cubic HfVF₆ [Fm-3m] by HSE06 => E_form -3.72 eV per atom
LiV4O10 [Pmn21] by r²SCAN+U => E_form -2.36 eV per atom
triclinic NbV₂O₆ [P1] by r²SCAN => E_form -2.70 eV per atom
orthorhombic La₃SiTe₂ [Fddd] by r²SCAN+rVV10 => E_form -1.58 eV per atom